Computed values

orthorhombic RbFeO<sub>2</sub>
functional: r2SCAN+U
m<sub>h</sub>* along c: 12 m_e
hole effective mass along [100]: 16 m_e

UBr3Cl (C2/m)
functional: r2SCAN+rVV10
hole effective mass along [100]: 8.9 m_e
b-axis hole mass m<sub>h</sub>,b: 15 m_e

C18H17N3O (P21)
functional: r2SCAN+rVV10
hole effective mass along [10−1]: 24 m_e
b-axis hole mass m<sub>h</sub>,b: 27 m_e

In(NO<sub>3</sub>)<sub>3</sub> (Cc, no. 9)
functional: DFT-r2SCAN
m<sub>h</sub>* along c: 3.2 m_e
b-axis hole mass m<sub>h</sub>,b: 36 m_e

H-LaBO<sub>3</sub>
functional: DFT-r2SCAN
hole effective mass at 18° from the a* axis: 1.1 m_e
b-axis hole mass m<sub>h</sub>,b: 1.1 m_e
m* of holes at 18° from the c-axis: 6.2 m_e

Ba<sub>2</sub>H<sub>2</sub>BrCl (P4mm, no. 99)
functional: DFT-r2SCAN
basal-plane hole effective mass: 4.9 m_e
m<sub>h</sub>* along c: 0.60 m_e

KTlMgF<sub>4</sub> (I4mm, no. 107)
functional: DFT-r2SCAN
basal-plane hole effective mass: 0.79 m_e

devitrite (Na<sub>2</sub>Ca<sub>3</sub>Si<sub>6</sub>O<sub>16</sub>)
functional: DFT-r2SCAN
hole effective mass along [100]: 2.3 m_e

DyTmCu<sub>2</sub>O<sub>4</sub> (P-3m1, no. 164)
functional: DFT-r2SCAN
basal-plane hole effective mass: 2.5 m_e
m<sub>h</sub>* along c: 12 m_e

Hg<sub>2</sub>GeSe<sub>4</sub> (I-4, no. 82)
functional: r2SCAN+rVV10
basal-plane hole effective mass: 0.67 m_e
m<sub>h</sub>* along c: 0.69 m_e

Ba<sub>3</sub>(PSe<sub>4</sub>)(PO<sub>4</sub>) (P-1, no. 2)
functional: DFT-r2SCAN
hole effective mass at 6° from the normal to the ac plane: 0.49 m_e
hole effective mass along [100]: 0.97 m_e

LiAlSnO<sub>4</sub> (Imma, no. 74)
functional: DFT-r2SCAN
m<sub>h</sub>* along c: 1.4 m_e
hole effective mass along [100]: 3.5 m_e
b-axis hole mass m<sub>h</sub>,b: 4.0 m_e

Rb<sub>2</sub>CdSbH (P2<sub>1</sub>/m, no. 11)
functional: r2SCAN+rVV10
b-axis hole mass m<sub>h</sub>,b: 1.0 m_e
m<sub>h</sub>* along c: 2.4 m_e
hole effective mass along a*: 38 m_e

K<sub>2</sub>Ce<sub>2</sub>SnSe<sub>6</sub> (C2/m, no. 12)
functional: r2SCAN+rVV10
hole effective mass along [100]: 3.4 m_e
b-axis hole mass m<sub>h</sub>,b: 4.3 m_e

La<sub>5</sub>B<sub>4</sub>N<sub>9</sub> (Pbcm, no. 57)
functional: DFT-r2SCAN
m<sub>h</sub>* along c: 1.8 m_e
hole effective mass along [100]: 3.6 m_e
b-axis hole mass m<sub>h</sub>,b: 3.8 m_e

Sr3La(CN2)2F5 (Cm)
functional: DFT-r2SCAN
hole effective mass m<sub>h</sub>* at 19° from [100]: 2.8 m_e
valence-band hole effective mass at an angle of 19° to the reciprocal axis c*: 3.3 m_e
b-axis hole mass m<sub>h</sub>,b: 5.8 m_e

KBiCd<sub>2</sub>F<sub>8</sub> (Pmmm, no. 47)
functional: DFT-r2SCAN
b-axis hole mass m<sub>h</sub>,b: 1.3 m_e
hole effective mass along [100]: 7.5 m_e

AgNiF<sub>6</sub> (P2<sub>1</sub>/c, no. 14)
functional: r2SCAN+U
effective hole mass along the ab-plane normal: 0.69 m_e
b-axis hole mass m<sub>h</sub>,b: 2.4 m_e
hole effective mass along [100]: 2.5 m_e

C<sub>8</sub>H<sub>12</sub>O<sub>8</sub>Si (P-42<sub>1</sub>c, no. 114)
functional: r2SCAN+rVV10
basal-plane hole effective mass: 18 m_e
m<sub>h</sub>* along c: 3.5 m_e

RbBCl<sub>4</sub> (P-42<sub>1</sub>c, no. 114)
functional: r2SCAN+rVV10
basal-plane hole effective mass: 5.1 m_e
m<sub>h</sub>* along c: 6.6 m_e

K<sub>2</sub>CmF<sub>7</sub> (C2/c, no. 15)
functional: DFT-r2SCAN
hole effective mass at 5° from the a* axis: 11 m_e
m* of holes at 5° from the c-axis: 37 m_e

Li4(OH)3Cl (P21/m)
functional: DFT-r2SCAN
b-axis hole mass m<sub>h</sub>,b: 6.5 m_e
hole effective mass along a*: 11 m_e
m<sub>h</sub>* along c: 38 m_e

CaCuCrSe3 (P21/m)
functional: DFT-r2SCAN
b-axis hole mass m<sub>h</sub>,b: 0.30 m_e
hole effective mass m<sub>h</sub>* at 2° from [100]: 3.9 m_e

KTlGa<sub>2</sub>Cl<sub>8</sub> (R-3, no. 148)
functional: r2SCAN+rVV10
basal-plane hole effective mass: 18 m_e
m<sub>h</sub>* along c: 7.8 m_e

Rb2MoO2S2 (C2/c)
functional: r2SCAN+rVV10
m<sub>h</sub>* along c: 1.2 m_e
b-axis hole mass m<sub>h</sub>,b: 1.3 m_e

BaSrMn<sub>2</sub>O<sub>5</sub> (P4/mmm, no. 123)
functional: r2SCAN+U
basal-plane hole effective mass: 4.0 m_e
m<sub>h</sub>* along c: 2.3 m_e

Ca<sub>5</sub>TiN<sub>4</sub>F<sub>2</sub> (Amm2, no. 38)
functional: DFT-r2SCAN
hole effective mass along [100]: 3.0 m_e
m<sub>h</sub>* along c: 4.8 m_e
b-axis hole mass m<sub>h</sub>,b: 8.7 m_e

KZn2AsH2 (P21/m)
functional: DFT-r2SCAN
m<sub>h</sub>* at 3° from [101]: 0.83 m_e
b-axis hole mass m<sub>h</sub>,b: 1.9 m_e
m<sub>h</sub>* at 4° from [10−1]: 2.2 m_e

LiTlPbF<sub>4</sub> (P2<sub>1</sub>/m, no. 11)
functional: DFT-r2SCAN
b-axis hole mass m<sub>h</sub>,b: 2.9 m_e
m* of holes at 4° from the c-axis: 3.7 m_e
hole effective mass at 4° from the a* axis: 30 m_e

KFeMo<sub>2</sub>O<sub>8</sub> (P-3m1, no. 164)
functional: r2SCAN+U
basal-plane hole effective mass: 3.9 m_e

KLiS (P6<sub>3</sub>/mmc, no. 194)
functional: DFT-r2SCAN
basal-plane hole effective mass: 1.1 m_e
m<sub>h</sub>* along c: 5.0 m_e

RbKPb<sub>2</sub>Sb<sub>2</sub> (P3m1, no. 156)
functional: r2SCAN+rVV10
basal-plane hole effective mass: 0.43 m_e
m<sub>h</sub>* along c: 0.26 m_e